Simulation summary

With r2SCAN, from the Fermi surface, we obtain for Hf3As2 (space group Pnma) a mean plasma frequency of 2.22 eV. Calculations on NiSc3C4 (space group #71) with r2SCAN, from the Fermi surface yield a mean plasma frequency of 2.63 eV. Calculations on Y4GaN3 (space group P63/mmc) with r2SCAN, from the Fermi surface yield a mean plasma frequency of 3.47 eV. Calculations on Ga7PdCa2 (space group #115) with r2SCAN, from the Fermi surface yield a mean plasma frequency of 5.00 eV. Calculations on Au2Pt3 (space group #166) with r2SCAN, from the Fermi surface yield a mean plasma frequency of 6.19 eV. Calculations on GaSc2As (space group #63) with r2SCAN, from the Fermi surface yield a mean plasma frequency of 2.83 eV. Calculations on Zr3ScN4 (space group #166) with r2SCAN, from the Fermi surface yield a mean plasma frequency of 6.66 eV. With r2SCAN+rVV10, from the Fermi surface, we obtain for Cd2SbTe (space group #187) a mean plasma frequency of 4.62 eV. Calculations on Nb3Ge2 (space group #127) with r2SCAN+rVV10, from the Fermi surface yield a mean plasma frequency of 3.71 eV. With r2SCAN, from the Fermi surface, we obtain for Nb3Te2 (space group #139) a mean plasma frequency of 4.23 eV. With r2SCAN+rVV10, from the Fermi surface, we obtain for Ta3Nb (space group Fm-3m) a mean plasma frequency of 8.82 eV. With r2SCAN, from the Fermi surface, we obtain for In6Cu6Y (space group #71) a mean plasma frequency of 5.19 eV. Calculations on Pd5InAl2 (space group I4/mmm) with r2SCAN, from the Fermi surface yield a mean plasma frequency of 6.04 eV. Calculations on Pd12Ba2As7 (space group #147) with r2SCAN, from the Fermi surface yield a mean plasma frequency of 2.69 eV. With r2SCAN+rVV10, from the Fermi surface, we obtain for maslovite (PtBiTe) a mean plasma frequency of 3.91 eV. Calculations on Co3Sn2S2 (space group R-3m) with r2SCAN, from the Fermi surface yield a mean plasma frequency of 1.32 eV. Calculations on CaRhP (space group P213) with r2SCAN, from the Fermi surface yield a mean plasma frequency of 2.48 eV. Calculations on Ti3NiZn2 (space group P4mm) with r2SCAN, from the Fermi surface yield a mean plasma frequency of 2.27 eV. With r2SCAN, from the Fermi surface, we obtain for Y4GeN3 (space group P63/mmc) a mean plasma frequency of 3.18 eV. Calculations on Ti3Pd4 (space group I4/mmm) with r2SCAN, from the Fermi surface yield a mean plasma frequency of 3.40 eV. Calculations on Zr2SnC MAX phase (space group P63/mmc) with r2SCAN, from the Fermi surface yield a mean plasma frequency of 4.91 eV. Calculations on ordered Ba0.5Sr0.5 (space group #65) with r2SCAN, from the Fermi surface yield a mean plasma frequency of 2.10 eV. Calculations on Sc3Bi2Se (space group Immm) with r2SCAN, from the Fermi surface yield a mean plasma frequency of 3.26 eV. Calculations on B2 ScAl (space group Pm-3m) with r2SCAN, from the Fermi surface yield a mean plasma frequency of 3.67 eV.